DFT results

Ba2ScPaO6 (Fm-3m)
functional: r²SCAN
energy above hull (E_hull): 5 meV atom⁻¹
atomization energy per atom: 6.80 eV per atom
volumetric mass density: 6.85 g cm⁻³
formation energy with SOC: -3.657 eV per atom

Ta2ZnC (P63/mmc)
functional: r²SCAN
reflectance at a wavelength of 450 nm: 41 %
reflectance at a wavelength of 550 nm: 51 %
reflectance at a wavelength of 633 nm: 53 %
reflectance at a wavelength of 650 nm: 53 %

Mn3FeGe2 (Ibam)
functional: r²SCAN
formation energy per atom: -0.16 eV per atom

Sc6ZnIn (P4/mmm)
functional: r²SCAN
plasma energy: 2.45 eV
Fermi-surface rms average of vF: 2.51 ×10⁵ m/s
bulk resistivity × electron mean free path: 23.4 ×10⁻¹⁶ Ω m²
ωp,min: 2.28 eV
ħω_p (max): 2.52 eV
product of resistivity and electron mean free path along the most favourable axis: 21.9 ×10⁻¹⁶ Ω m²